compound; space group; system; functional; remark; result; measured
thallium copper tin telluride Tl2Cu2SnTe4; Fmm2; -; r²SCAN+rVV10; -; E_form -0.22 eV/atom; -
alpha-Na2UO4; -; (010) facet; r²SCAN; -; surface energy 0.46 J/m²; -
K2PtAs2Se6; P-3; -; r²SCAN+rVV10; -; bulk modulus B 34 GPa; -
tetragonal AgInSe2; -; -; r²SCAN; -; "crystal density 5.63 g/cm3; signed distance to the hull of all other phases (positive above) -34 meV/atom; E_coh 3.12 eV/atom"; density = 5.8 g/cm³ (chalcopyrite), cohesive energy = 3.122 eV per atom (mass spectrometry)
manganese tin germanide Mn3Sn2Ge; P6/mmm; -; r²SCAN; -; "crystal density 7.29 g/cm3; signed distance to the hull of all other phases (positive above) 91 meV/atom; E_coh 3.37 eV/atom; electronic density of states at the Fermi level N(E_F) 0.38 per eV per atom"; -
Mg3Hg12VSe16; R3m; -; r²SCAN+rVV10; -; E_form -0.47 eV/atom; -
MgRhIn4; I4/mcm; -; r²SCAN+rVV10; -; "G 21 GPa; modulus of elasticity 57 GPa"; -
Zr2Ta3Ge4; Pnma; (100) surface; r²SCAN; -; work function φ 3.70 eV; -
Cs2HfI6; Fm-3m; -; r²SCAN with spin-orbit coupling; -; "Rashba contribution to the spin texture at the conduction band edge (r2SCAN) 0.00 %; valence-band-edge valley splitting calculated with r²SCAN 0.000 meV"; -
FeRh6Al3 intermetallic; P21/m; -; r²SCAN; -; cell volume per atom 13.5 Å^3/atom; -
MoOsZn4 intermetallic; F-43m; -; r²SCAN; -; bulk modulus B 184 GPa; -
sodium terbium oxide NaTbO2; I41/amd; -; HSE; 4f levels left out; theoretical E_gap 5.65 eV; -
InSbS3; Pnma; -; an optimally tuned hybrid (PBE-based); -; "tuned percentage of short-range HF exchange 23.6 %; second central moment of the Wannier function used in the tuning procedure 2.61 Å²"; -
Ca4TbO(BO3)3; Cm; -; r²SCAN; -; cell volume per atom 12.4 Å^3/atom; -
calcium cobalt boride CaCo2B2; I4/mmm; -; r²SCAN; -; theoretical E_gap 0.00 eV; -
samarium tungsten oxide Sm3WO7; C2221; (001) facet; r²SCAN; -; surface energy 1.26 J/m²; -